Computed values

TaZrMg2N4 (Imma), Imma atomic arrangement with 62% mixed pairs by PET-OMat-S (machine-learned potential) → formation energy per atom -1.26 eV/atom